compound; space group; system; method; remark; result
Hg3MoO4; P2/c, monoclinic; -; r2SCAN, of the electrons alone, at long wavelengths; -; "birefringence magnitude 0.969; optical index n 2.454"
wurtzite indium nitride; P63mc, hexagonal; temperature: 300, grain: 20; Boltzmann equation in r2SCAN+rVV10; -; "average phonon broadening relative to mode frequency at 300 K from the BTE with the r2SCAN functional 0.22 %; wave-like tunneling fraction of the lattice thermal conductivity at 300 K from the Boltzmann transport equation with r2SCAN 0.04 %"
Ti7N6; R-3, rhombohedral; -; r2SCAN; -; "ρ_calc 5.26 g/cm3; E_hull (compound itself excluded from the hull) 3 meV per atom; cohesive energy 6.60 eV/atom; total density of states (TDOS) at EF 0.36 per eV per atom"
LiCaN; Pnma, orthorhombic; ISPIN = 1; r2SCAN; -; theoretical energy gap 2.09 eV
WC-type vanadium nitride; -; -; r2SCAN; -; "λ⟨ω²⟩ (r2SCAN, with any SOC correction) 163 meV²; ω_log (r2SCAN, with any SOC correction) 38.2 meV"
ScAl2N3; Pmn21; -; r2SCAN; without LO-TO splitting; highest Γ-point phonon frequency 875 cm^-1
Tl6Ti2O7; C2/m; -; r2SCAN+rVV10; -; heat of formation -1.79 eV/atom
Zr2TaB6(10-13); P6/mmm, hexagonal; -; r2SCAN; -; work function 4.25 eV
SrAu2Ge2; I4/mmm, tetragonal; -; r2SCAN; -; heat of formation -0.51 eV/atom
In8PbSn2; I4/mmm, tetragonal; -; PBEsol; -; "ρ_calc 7.84 g/cm3; E_hull (compound itself excluded from the hull) 7 meV per atom; total density of states (TDOS) at EF 0.40 per eV per atom"
ZnGeTeO6; P321; temperature: 300; r2SCAN; -; phonon thermal conductivity along the c axis at 300 K from r2SCAN Boltzmann transport calculations 6.69 W/m·K
OsIrGeP3; Pm, monoclinic; -; HSE06; -; net magnetization 0.00 Bohr magnetons per atom
Rb2NiO3; Cmcm, orthorhombic; -; a learned potential, on a structure that the potential relaxed and DFT didn't; -; "V_MLIP (MLIP-relaxed geometry, not DFT-relaxed) 16.11 Å³ per atom; formation energy from a machine-learning potential on its own relaxed structure without DFT relaxation -1.208 eV/atom; MLP-predicted formation energy with respect to competing phases for a structure relaxed by the MLP only, without DFT 77 meV per atom"
NaLa2BiTeSe; P-3m1, trigonal; wavelength: 248; HSE06 with independent particles, at long wavelengths; -; "static refractive index (HSE06, independent-particle approximation) 3.02; Δn(ω→0) (IPA on HSE06 bands) 0.226"
SnBi3Sb6; R3m, rhombohedral; -; r2SCAN+rVV10; -; "plasma frequency along the b axis 3.38 eV; plasma energy along the c direction 2.77 eV; maximum plasma frequency over all directions 3.38 eV"
Be2Al3BS8; P-4, tetragonal; -; HSE06; -; theoretical minimum vertical gap between the valence and conduction bands 3.70 eV
Sc2PdAu3; P4mm, tetragonal; -; r2SCAN; -; bulk modulus 132 GPa
SrTeO3; C2/m; -; HSE06; -; net magnetization 0.00 Bohr magnetons per atom
NaAlSn5; P21; -; perturbation theory (r2SCAN); -; clamped-ion permittivity ε∞ used for AMSET transport calculations 17.5
AlTi3Si3O12N; R3; -; r2SCAN; -; "elastic shear modulus 86 GPa; E 216 GPa"
GeTe2Se2S6O18F6; P-1, triclinic; -; r2SCAN+D4; -; net magnetization 0.00 Bohr magnetons per atom
ordered Cd0.5Zn0.5As2; Pc, monoclinic; -; HSE06; -; theoretical minimum vertical gap between the valence and conduction bands 1.62 eV
Li3SrN3; P1; (10-1) surface; r2SCAN; may be polar; surface formation energy 0.73 J m-2
InO(NO3); R-3, rhombohedral; -; r2SCAN+rVV10; -; "ρ_calc 4.47 g/cm3; E_hull (compound itself excluded from the hull) 35 meV per atom; cohesive energy 4.05 eV/atom"